Simulation summary

rev-vdW-DF2 run on reaction Zr(CH3O)(MeCp)* → Zr(MeCp)* + CH3O* on Si-terminated ZrSi2(021) (axes c < a < b) finished: TS Zr···O distance (bond cleavage) = 2.96 Å, abs(ν_imag) at the TS, rigid slab = 72 cm^-1, net QTAIM charge on the adsorbate in the transition state = 0.19 e, ZPE(TS) − ZPE(reactant state) = -0.02 eV